* a-InGaZnO (In:Ga:Zn = 3:1:1), O atom (bonded to 3 In and 1 Zn; 2.71 Å from the defect) at an O vacancy (charge 0; the missing O was bonded to 4 In; nearest metals In at 1.9 Å, In at 2.3 Å, In at 2.6 Å, In at 2.6 Å and In at 2.8 Å): LAK on r2SCAN geometries (remark: such values missed their lab check; a learned potential made the glass; it may ionize in a larger cell) nuclear quadrupole coupling constant C_Q of ¹⁷O 2.61 MHz
* Ga-Zn-O in the amorphous phase (Ga:Zn at. ratio 2:1), Zn atom (bonded to 4 O; 3.32 Å from the defect) at interstitial H (charge +1; as a hydroxyl; nearest metals Ga at 2.3 Å, Zn at 2.6 Å, Zn at 2.6 Å, Ga at 3.0 Å and Zn at 3.3 Å): DFT (r2SCAN) (remark: not checked against measurements; a learned potential made the glass; without the cell's charged background, about 0.2 eV higher per unit of positive charge; with the core hole its sign may differ) initial-state ΔBE(Zn 1s) vs. the Zn mean in the defect-free film -0.32 eV, Zn 1s BE shift (initial state only, same atom, defective minus pristine) -0.08 eV
* adatom of Pt on free-standing pentagonal monolayer PdSe$_2$: r2SCAN+rVV10 + spin-orbit coupling (remark: such values missed their lab check) (-2/-1) CTL above the VBM 2.35 eV, (-2/-1) CTL below the CBM -0.75 eV, position of the -1/-2 defect transition level relative to E$_{vac}$ -3.26 eV
* Ni at the coincidence interface of Rh(111) with N-terminated WC-type TaN(0001), one solute atom per 1.00 nm², matched at 16:13 surface cells, rotated by 13.9°, TaN strained by 1.5% and 1.5%: DFT (r2SCAN) (remark: this method missed its lab check; an idealized interface, with no sites tried inside the TaN; the host has moments that may be an artifact; the fracture surfaces are metastable) change in ideal work of separation per segregant atom, Rice-Wang thermodynamic model, segregant on the Rh fracture surface (negative if embrittling) 0.23 eV, Δ(2γ_int), solute on the Rh fracture surface 0.04 J/m²
* Ga-Zn-O in the amorphous phase (Ga:Zn at. ratio 5:1), Zn atom (bonded to 5 O; 3.67 Å from the defect) at interstitial H (charge +1; as a hydroxyl; nearest metals Ga at 2.4 Å, Ga at 2.5 Å, Ga at 2.7 Å, Ga at 3.1 Å and Ga at 3.4 Å): LAK on r2SCAN geometries (remark: such values missed their lab check; a learned potential made the glass; includes a lasting rearrangement of the glass) ⁶⁷Zn quadrupolar coupling constant C_Q 35.1 MHz
* interstitial La in amorphous ZrSiO$_4$, charge state +3, E$_F$ at midgap, averaged over the lowest-energy site of each cell: DFT (r2SCAN) (remark: not checked against measurements; a learned potential made the glass) solution energy relative to bulk La -5.88 eV, solution energy relative to a free lanthanum atom -9.81 eV
* clean Ge(100)-p(2×2) buckled-dimer surface after addition of 3.1 F atoms per nm², recoil ejection of GeF from the surface, individual trajectory after a 5.666 eV surface-normal kick toward the vacuum on GeF as a whole, linked to the slab by 3 Ge–Ge bonds, its Ge located 1.67 Å below the uppermost atom, 1.28 nm² cell at 0 K: r2SCAN molecular dynamics mag. moment on the GeF (atomic spheres, 15.83 fs) 0.00 μ_B, mag. moment on the GeF (atomic spheres, 33.5 fs) 0.00 μ_B, mag. moment on the GeF (atomic spheres, 53.11 fs) 0.17 μ_B, mag. moment on the GeF (atomic spheres, 76 fs) 0.18 μ_B, mag. moment on the GeF (atomic spheres, 105.42 fs) 0.18 μ_B, mag. moment on the GeF (atomic spheres, 134.84 fs) 0.19 μ_B
* rutile (TiO$_2$), Ir dopant on a Ti site, charge 0, spin 1/2, about C2h symmetry, nucleus: O with 1 Ir at 1.96 Å and 2 Ti at 1.97 to 1.98 Å, 1.96 Å from the atom with the most spin, mean of 2 alike: hybrid DFT (HSE06) ¹⁷O principal hyperfine coupling constant (smallest in magnitude) 7.87 MHz, intermediate-magnitude principal value of the ¹⁷O hyperfine tensor 9.37 MHz, ¹⁷O A-tensor eigenvalue of largest magnitude -28.9 MHz, core-polarisation term of the isotropic ¹⁷O HFCC 9.60 MHz
* freestanding (100)-oriented film of rocksalt MgO (Fm-3m, 8 cation layers thick), 2×2 supercell, 4 HF adsorbed on each surface per 35 Å² cell: r2SCAN+rVV10 (remark: not checked against measurements) γ$_{surf}$ (mean of both faces, relative to the crystal and free HF at 0 K) -1.90 J/m², E$_{rel}$ (ref. bulk Fm-3m rock salt + free HF, T = 0 K) -260.4 meV per cation, [E(slab + n HF) − E(bare slab) − n E(HF)]/n -1.744 eV
* SiO$_2$/Si$_3$N$_4$, Si atom (bonded to 4 N at 1.69 to 1.90 Å; 4.9 Å from the defect's centre; 2.4 Å into the amorphous Si3N4 from the interface) at a Si dangling bond (backed by three N) with Al in place of the Si (charge 0; 1.8 Å into the amorphous Si3N4 from the interface) in a stack: PBEsol ΔSCF on HSE06 geometries (remark: atoms' shifts narrowly missed their lab check; one small model of the interface; the frozen core made Si's shifts 12% too large in test molecules) Si 2p core-level shift relative to the same atom in the defect-free structure 0.00 eV, Si 2p ΔBE, initial-state part (with defect minus without, same atom) 0.00 eV, final-state relaxation contribution to the Si 2p BE shift vs. the same atom with no defect 0.00 eV
* an extra Mo atom in amorphous Ge2As3Se5, charge +4, mean over cells' lowest sites: DFT (r2SCAN) (remark: a learned potential made the glass; charge or spin leaves the guest in some cells; the guest binds to a flaw of the glass in some cells) electrons lost by Mo according to Bader charge analysis 1.14 e, M$_{tot}$ 2 μ_B
* C (space group Fd-3m), S on C's site next to interstitial C, charge +2, C1 symmetry, local vibrational mode: the 2nd highest of 3 found about its light atoms, mostly of atoms other than the defect's C: PBEsol at r2SCAN's lattice vibrational frequency in the harmonic approximation 1530 cm^-1
* In-Zn-O in the amorphous phase (In:Zn at. ratio 5:1), O atom (bonded to 3 In and 1 Zn; 3.26 Å from the defect) at an O vacancy (charge +2; the missing O was bonded to 4 In; nearest metals In at 2.3 Å, In at 2.7 Å, In at 2.7 Å, In at 2.9 Å and In at 3.5 Å): DFT (r2SCAN) (remark: not checked against measurements; a learned potential made the glass; includes a lasting rearrangement of the glass; without the cell's charged background, about 0.2 eV higher per unit of positive charge; with the core hole its sign may differ) initial-state ΔBE(O 1s) vs. the O mean in the defect-free film -0.03 eV, O 1s BE shift (initial state only, same atom, defective minus pristine) 0.07 eV
* isolated slab with 8 metal-atom layers built from bulk ferroelectric Pca21 Hf$_{0.5}$Zr$_{0.5}$O$_2$ in the (001) orientation, polar along c, Hf and Zr ordered in alternate layers, positive face carrying 1 extra OH⁻ and negative face 1 extra H⁺ per 26 Å²: HSE06 on r2SCAN+rVV10 geometries (remark: not checked against measurements; rough, as the bare film leaves this phase) ΔE per surface charge pair added by H$_2$O uptake, vs. the bare slab (negative if favorable) -0.175 eV
* bare monoclinic ZrO2(-111), reaction Zr* + 2 Al(C2H5)3(g) → [2 Al in Zr's place, with 2 C2H5 adsorbed]* + Zr(C2H5)4(g) at a top Zr atom (originally bonded to 6 O), 1.33 nm² cell: ωB97M-V//r2SCAN+rVV10 (remark: not checked against measurements; a state may be metastable) conversion reaction energy -0.64 eV
* HfO$_2$, recoiling Hf atom, m-phase (baddeleyite), a < b < c, β = 99°, 7 oxygen neighbours, supercell of 192 atoms at 0 K, launched ~3° off one bond's line, heading into that neighbour, 3° from pointing at a bonded neighbour, angle to c 112°, closest approach of the path line 0.2 Å to the O atom 2.0 Å ahead, single 51.4 eV recoil event: HSE06 on r2SCAN geometries (remark: not checked against measurements) max. PE over trajectory frames (perfect lattice taken as zero) 33.78 eV